Computed values

1. AgCu2SnSe4 in I-42m: PBEsol density of states within about 0.4 eV of the Fermi energy 0.486 states/eV per atom
2. La4RuAu3 in Pmm2: HSE06 density of states within about 0.4 eV of the Fermi energy 0.591 states/eV per atom
3. CaLa5 in P4/mmm, Hf substituting for Ca, 1 in 4: r²SCAN+SOC density of states within about 0.4 eV of the Fermi energy 1.406 states/eV per atom
4. Ag3Cu4 in R3: r²SCAN+SOC density of states within about 0.4 eV of the Fermi energy 0.276 states/eV per atom